Simulation summary

dehydrated amorphous SiO2 with strained, exposed Si sites and 1.4 free OH/nm², C atom (bonded to 3 H and O) of intact adsorbed SiMe3(OMe), coverage 0.69 per nm² / HSE06 ΔSCF on r²SCAN+rVV10 geometries (remark: its lab check passed, but had no case like this; one small patch, and a learned potential made the glass; the surface is metastable, as it has a lower form) / core-level C 1s binding energy (from the vacuum level of the adsorbate-free surface, calibrated to one measured line) 293.26 eV
amorphous form of InGaZnO4, Ga atom (bonded to 4 O; 3.73 Å from the defect) at an O vacancy (charge 0; the missing O was bonded to 3 In and 1 Zn; nearest metals In at 1.7 Å, Zn at 1.7 Å, In at 2.3 Å, In at 2.6 Å and Ga at 3.6 Å) / r²SCAN (remark: not checked against measurements; a learned potential made the glass; with the core hole its sign may differ) / initial-state Ga 1s binding-energy shift (relative to its element's mean in the defect-free film) -0.11 eV / initial-state Ga 1s binding-energy shift (relative to the same atom without the defect) -0.05 eV